Calculated properties

DFT (r2SCAN) run on Hf2Ti3Al2C3 (#166) finished: density of states within about 0.4 eV of the Fermi energy = 0.307 states/eV per atom
HISS run on Ti2Pd2InSb (Fdd2) finished: calculated widest band gap in the vicinity of the Fermi level = 0.651 eV, calculated E_gap (HOMO-LUMO) = 0.651 eV
DFT (r2SCAN) run on La2IrNi4Sb3 (#115) finished: E_f = -0.61 eV atom⁻¹
DFT (PBEsol) run on gamma-Nb4N3, Pb-for-Nb substitution (PbNb) (5-fold site), with 12.5% lead finished: lattice parameter a = 4.475 angstrom, c lattice constant = 8.585 angstrom, average bond length at the dopant site (5 nearest neighbors) = 2.494 angstrom, change in average atomic volume = 5.266 %
HSE12s run on scrutinyite (PbO2), (0 1 0)-oriented surface, 14.8 Å thick finished: calculated bandgap energy = 1.15 eV [measured: bulk PbO2 (β, P42/mnm): optical gap 1.7 eV]
SOGGA run on SrPt4ZnSb (#2), neutral Pt self-interstitial (Pt_i), 42-atom supercell, referenced to the pure elements (remark: doubtful: it includes the strain energy of another functional's geometry) finished: ΔE_f = 2.06 eV
hybrid DFT (HSE06) run on BaAg3In, slab model of the (100) surface, ~8 Å thick, outermost Ag replaced by Cu finished: calculated bandgap energy = 0.00 eV
optB88-vdW run on V4WRu (#65) finished: calculated bandgap energy = 0.00 eV
r2SCAN+D3(BJ) run on Sc2S3 (Fddd), Sb substituting for S (site 2 of 2), 1 in 24 finished: substitutional energy = 3.95 eV
SCAN+rVV10 run on LaCu10In (Pmmm), neutral Cu vacancy (site 2 of 5), 24-atom cell finished: density of states within about 0.4 eV of the Fermi energy = 0.390 states/eV per atom
DFT (PBEsol) run on LaYSn2Sb2O12 (#157) finished: E_f = -2.22 eV atom⁻¹
AM05 run on Sc3As2S (#71) (remark: doubtful: it includes the strain energy of another functional's geometry) finished: E_f = -1.65 eV atom⁻¹
HISS run on Y3ScC2Se2 (#156), (11-20)-oriented surface, 5.5 Å thick finished: calculated min. direct gap = 1.184 eV
DFT (PBEsol) run on Zr2Co2Al (Immm), (100) surface, 4.0 Å film (remark: doubtful) finished: density of states within about 0.2 eV of the Fermi energy = 0.740 states/eV per atom
HISS run on Ta2WVS8 (#156), P-for-S substitution (P_S) (site 6 of 8), substitution level 1/24 finished: net μ_spin per cell = 8.888 Bohr magnetons, largest single-site spin moment (m_max) = 1.195 Bohr magnetons
DFT (r2SCAN) run on SrNi2ZnF8 (Cmmm), (100) surface, 10.2 Å film finished: largest single-site spin moment (m_max) = 1.760 Bohr magnetons
DFT (PBEsol) run on Ag2CuTaTe4 (#111) finished: average ε_∞ = 8.261, static refractive index n(0) averaged over directions = 2.874
HISS run on In4PAs3 (Pmn21), (100) surface, 8.5 Å film finished: calculated bandgap energy = 1.85 eV
DFT (r2SCAN) run on FeSc2SiGe (#44) finished: density = 5.000 g/cm^3, average nearest-neighbor distance = 2.506 angstrom, mean bond length at the Si site for 10-fold coordination = 2.662 angstrom, mean bond length at the Ge site for 10-fold coordination = 2.689 angstrom
DFT (PBEsol) run on MgPb3S4 (#12), neutral Mg self-interstitial (Mg_i), 48-atom host supercell finished: calculated E_gap (HOMO-LUMO) = 0.000 eV
SCAN+rVV10 run on Ag2HgSiS3Se (#8) finished: electron effective mass m* = 0.15 mₑ
hybrid DFT (HSE06) run on MgZr3N (#63), neutral missing Zr atom (VZr) (15-fold site), 30-atom host supercell finished: density of states within about 0.4 eV of the Fermi energy = 0.489 states/eV per atom
DFT (r2SCAN) run on GeS2 (#122), Zn-for-Ge substitution (ZnGe), substitution level 1/10 finished: lattice parameter a = 5.540 angstrom, c lattice constant = 9.288 angstrom, average bond length at the dopant site (4 nearest neighbors) = 2.311 angstrom, change in average atomic volume = -1.952 %
DFT (r2SCAN) run on Cr2TaNbC4 (#166), (11-20)-oriented surface, 7.7 Å thick finished: average nearest-neighbor distance = 2.075 angstrom, film thickness (nucleus to nucleus) = 6.199 angstrom, minimum nearest-neighbour distance = 1.987 angstrom